First-principles data

Compound  Space group  Case  Theory  Remark  Axial hyperfine parameter b of ⁹¹Zr (defined by A∥ = a + 2b) [MHz]
monoclinic ZrO$_2$  P2$_1$/c  defect pair of a substitutional fluorine impurity at the oxygen site and a substitutional chlorine impurity at the oxygen site (F$_{\mathrm{O}}$–Cl$_{\mathrm{O}}$), charge -1, spin 1/2, on the O site with 3 Zr at a mean 2.09 Å and the O site with 3 Zr at a mean 2.09 Å, about C1 symmetry, nucleus: Zr with 6 O at 2.09 to 2.37 Å and 1 Cl at 2.49 Å, with the most spin  DD-PBE0 on HSE06 geometries  hardly checked against measurements for such a metal; this charge is never the stable one; the orbital term is left out, and may be large; the isotropic part lacks core polarization  -11.0